Calculated properties

When an In atom (bonded to 6 O at 2.08 to 2.33 Å) in amorphous phase of In-Ga-Zn-O with 2:1:3 cation stoichiometry (sample 5, generated by quenching, no defect introduced) is calculated with HSE06 on r2SCAN geometries (remark: such values missed their lab check, which had only other elements; a learned potential made the glass), the ¹¹⁵In quadrupolar coupling constant C_Q is 117 MHz.
When the point defect Mn_i in Ta4N3 (No. 139) (vacancy-ordered rock-salt structure) is calculated with DFT (r2SCAN) (remark: not checked against measurements; the ideal crystal is unstable in this method), the heat of solution of Mn from bulk manganese is 5.19 eV.